{"compound": "CTi₂V", "space_group": "P6₃/mmc", "system": "neutral C-site vacancy, 32 atoms per supercell, pure elements as reference", "method": "r²SCAN+rVV10", "remark": "doubtful: the cells may differ in a second way, such as a distortion that only some of them made, so their differences needn't come from the stated change", "ΔEf [eV]": 2.1}
{"compound": "Ag₂CrPd₉", "space_group": "P4/mmm", "system": "Mo substitutional on Cr, substitution level 1/4", "method": "PBEsol", "remark": "not the ground state; doubtful", "substitutional energy [eV]": -0.6}
{"compound": "Ag₆Au₅Sn", "space_group": "Immm", "system": "neutral Au-site vacancy (site 2 of 3), 36-atom supercell", "method": "r²SCAN", "average displacement of first-nearest-neighbor atoms away from the defect site [angstrom]": -0.043, "maximum host-atom displacement Δr_max [angstrom]": 0.083}
{"compound": "SSeTa", "system": "2D sheet", "method": "r²SCAN", "lattice parameter a [angstrom]": 3.406, "geometric thickness (center to center of the outermost atoms) [angstrom]": 3.202}
{"compound": "TiAl2", "space_group": "P63/mmc", "system": "(10-10) surface, 4.4 Å film", "method": "HSEsol", "electron work function [eV]": 4.1}
{"compound": "AsGa₂P", "space_group": "P2₁/m", "system": "(010)-oriented surface, 17.6 Å thick film", "method": "HSE12", "electron affinity (EA) [eV]": 4.0}
{"compound": "CNbSnV", "space_group": "P-3m1", "method": "PBEsol", "DOS within ~0.4 eV of EF [states/eV per atom]": 0.629}
{"compound": "OPtTi₃", "space_group": "I4/mcm", "system": "neutral Ti-site vacancy (14-fold site), 40 atoms per supercell, pure elements as reference", "method": "r²SCAN", "ΔEf [eV]": 1.0}
{"compound": "Cu₇Si", "space_group": "Fm-3m", "system": "Ge substitutional on Si, substitution level 1/4", "method": "HSE06", "substitutional energy [eV]": 0.2}
{"compound": "HfS₄Ti", "space_group": "Imma", "method": "PBEsol", "GH [GPa]": 30.95, "Young's modulus (Voigt–Reuss–Hill average) [GPa]": 76.52, "highest zone-center phonon frequency of the computed cell [cm^-1]": 347.3, "Hill-averaged Poisson ratio": 0.236, "isotropic aggregate VP [km/s]": 4.314, "speed of sound (shear waves, polycrystal) [km/s]": 2.536}
{"compound": "CaCu₃Se₃", "space_group": "R-3", "method": "r²SCAN+rVV10", "DOS within ~0.4 eV of EF [states/eV per atom]": 0.620}
{"compound": "AlBiTe₃", "space_group": "P2₁/m", "system": "(010)-oriented surface, 8.3 Å thick film", "method": "PBEsol", "ionization energy [eV]": 5.2}